Computed values

At the PBEsol+DMFT level, Mo$_{\mathrm{Ag}}$ (site 1 of 2) in dhcp metallic silver (1 out of 36) shows a largest lasting moment of a d shell in the paramagnet of 2.507 μB and a largest instantaneous moment of a d shell of 2.978 μB.